BaSr2MgO [P4/mmm, No. 123] by r2SCAN+rVV10 -> nearest neighbours (Sr–O) 2.59 Å, nearest neighbours (Ba–O) 2.89 Å, nearest neighbours (Ba–Mg) 3.67 Å
CaAsP2 [P-1, No. 2] by r²SCAN -> nearest neighbours (P–P) 2.19 Å, nearest neighbours (As–P) 2.32 Å, nearest neighbours (Ca–As) 2.95 Å
LiCr2PaO8 [I-4m2] by r²SCAN -> nearest neighbours (Cr–O) 1.64 Å, nearest neighbours (Pa–O) 2.13 Å, nearest neighbours (Li–O) 2.25 Å
NiAs-type magnesium selenide [P63/mmc, No. 194] by r²SCAN -> nearest neighbours (Mg–Se) 2.74 Å
V4Zn5 [I4/mmm] by r²SCAN -> nearest neighbours (V–V) 2.54 Å, nearest neighbours (Zn–Zn) 2.56 Å
Rb4BeO3 [P-1, No. 2] by r²SCAN -> nearest neighbours (Be–O) 1.58 Å, nearest neighbours (Rb–O) 2.73 Å
NbCrGa [Amm2, No. 38] by r²SCAN -> nearest neighbours (Cr–Cr) 2.41 Å, nearest neighbours (Ga–Ga) 2.47 Å, nearest neighbours (Cr–Ga) 2.51 Å, nearest neighbours (Nb–Ga) 2.85 Å
Na3PdCr2S6 [C2/m, No. 12] by r²SCAN -> nearest neighbours (Pd–S) 2.39 Å, nearest neighbours (Cr–S) 2.41 Å, nearest neighbours (Na–S) 2.81 Å
C19H10BrCl3O [P-1, No. 2] by r2SCAN+rVV10 -> nearest neighbours (C–H) 1.08 Å, nearest neighbours (C–O) 1.22 Å, nearest neighbours (C–C) 1.33 Å, nearest neighbours (C–Cl) 1.72 Å, nearest neighbours (C–Br) 1.90 Å
Ba2Au6InAl [C2/m, No. 12] by r²SCAN -> nearest neighbours (Au–Al) 2.53 Å, nearest neighbours (Au–In) 2.71 Å, nearest neighbours (Ba–Au) 3.50 Å
Cu14AuGe [Amm2, No. 38] by r²SCAN -> nearest neighbours (Cu–Cu) 2.50 Å, nearest neighbours (Cu–Au) 2.57 Å, nearest neighbours (Cu–Ge) 2.57 Å
CH6ClNO [Pbcm, No. 57] by r2SCAN+rVV10 -> nearest neighbours (H–O) 1.00 Å, nearest neighbours (H–N) 1.04 Å, nearest neighbours (C–H) 1.09 Å, nearest neighbours (H–Cl) 1.98 Å
Ti3Nb3GeSi2 [P-62m, No. 189] by r²SCAN -> nearest neighbours (Ti–Ge) 2.51 Å, nearest neighbours (Ti–Si) 2.58 Å, nearest neighbours (Nb–Si) 2.72 Å
K3HgMn2Cl9 [P-3m1, No. 164] by r2SCAN+U+rVV10 -> nearest neighbours (Mn–Cl) 2.49 Å, nearest neighbours (Hg–Cl) 2.62 Å, nearest neighbours (K–Cl) 3.57 Å
FeCo3 [C2/m, No. 12] by r²SCAN -> nearest neighbours (Co–Co) 2.43 Å, nearest neighbours (Fe–Co) 2.43 Å
Y2RhIrGa4 [Amm2, No. 38] by r²SCAN -> nearest neighbours (Ga–Ga) 2.59 Å, nearest neighbours (Rh–Ga) 2.59 Å, nearest neighbours (Ir–Ga) 2.60 Å, nearest neighbours (Y–Rh) 2.87 Å, nearest neighbours (Y–Ir) 2.89 Å
Tl2SrMnF6 [Pmmn, No. 59] by r2SCAN+U -> nearest neighbours (Mn–F) 2.09 Å, nearest neighbours (Sr–F) 2.37 Å, nearest neighbours (Tl–F) 2.70 Å
Y2MnCo [Amm2, No. 38] by r²SCAN -> nearest neighbours (Mn–Co) 2.41 Å, nearest neighbours (Y–Co) 2.90 Å
USnS4 [C2/m, No. 12] by r2SCAN+rVV10 -> nearest neighbours (U–S) 2.47 Å, nearest neighbours (Sn–S) 2.80 Å
Cs2UO2F4 [C2/m, No. 12] by r²SCAN -> nearest neighbours (U–O) 1.82 Å, nearest neighbours (U–F) 2.20 Å, nearest neighbours (Cs–F) 3.06 Å
FeRhO4 [P21/c, No. 14] by r2SCAN+U -> nearest neighbours (Rh–O) 1.92 Å, nearest neighbours (Fe–O) 1.93 Å
KTl2CeOF5 [I4mm, No. 107] by r²SCAN -> nearest neighbours (Ce–O) 1.92 Å, nearest neighbours (Ce–F) 2.26 Å, nearest neighbours (K–F) 2.51 Å, nearest neighbours (Tl–F) 2.84 Å
Cr3Rh4Si [I4/mmm, No. 139] by r²SCAN -> nearest neighbours (Cr–Rh) 2.54 Å, nearest neighbours (Rh–Si) 2.54 Å
Ca3BiBr3 [Pm-3m] by r2SCAN+rVV10 -> nearest neighbours (Ca–Bi) 3.06 Å, nearest neighbours (Ca–Br) 3.06 Å